With r2SCAN meta-GGA, we obtain for a Cu atom occupying a Zn lattice site (Cu_Zn) in ZnRh₂Ta (space group No. 139) (1 out of 8) a substitutional energy of 0.50 eV.
Calculations on the (11-20) surface of Zr2ZnN (space group R-3m) (4.9 Å film) with HISS+SOC (remark: doubtful: it includes the strain energy of another functional's geometry) yield a surface energy of 1.99 J m⁻².
Calculations on the (010) surface of Ga2Ge2O7 (space group C2/m) (8.5 Å film) with HSE12 yield a VBM depth below vacuum of 9.48 eV.
Calculations on the neutral Si vacancy (V_Si) (site 1 of 5) in GeSi₄ (space group No. 119) (50-atom supercell, Si-rich conditions) with DFT-LDA (remark: doubtful: it includes the strain energy of another functional's geometry) yield an E_f of 3.57 eV.
Calculations on Pd₇Fe₂(001) surface (space group No. 69) (11.6 Å thin film) with GGA-PBEsol yield a surface energy of 2.07 J m⁻².
With r2SCAN meta-GGA, we obtain for Ru substituting for V in ZrV2O7 (space group Pa-3) (1 in 8) a unit-cell parameter a of 8.945 Å, an average of the 4 shortest interatomic distances from the doping site of 1.787 Å and a relative change in mean atomic volume of 1.038 %.
Calculations on Ga₃AlSi₂O₁₀ (space group No. 8) with r2SCAN meta-GGA yield an average high-frequency dielectric constant of 3.321 and a n_avg (long-wavelength limit, mean over directions) of 1.822.
With MACE-MPA-0 (machine-learned potential), we obtain for a neutral interstitial Al atom (Alᵢ) in Sr2PbO4-type cadmium stannate (28-site supercell, all Δμ = 0 relative to the elemental phases) an E_f of 0.22 eV.
With r2SCAN+D4, we obtain for a Bi atom occupying a Se lattice site (Bi_Se) (site 1 of 4) in Zn₃Se₂Te (space group No. 156) (1 out of 16) (remark: doubtful: the moment doesn't fit the electron count, so bands are partly filled on this k-mesh) a calculated largest energy gap near the Fermi level of 0.719 eV and a calculated HOMO-LUMO gap of 0.000 eV.
With HSE06 hybrid DFT, we obtain for LaBrI₂ (space group No. 11) a mean atomic volume of 37.1 Å³ per atom.
Calculations on ZnHgSSe(110) surface (space group No. 17) (8.1 Å thin film) with HLE17 yield a VBM depth below vacuum of 7.20 eV.
With r2SCAN meta-GGA, we obtain for Lu substituting for In (10-fold site) in tetragonal InTe (space group I4/mcm) (1 in 16) a unit-cell parameter a of 8.359 Å, a unit-cell edge length c of 7.321 Å and a relative change in mean atomic volume of -4.113 %.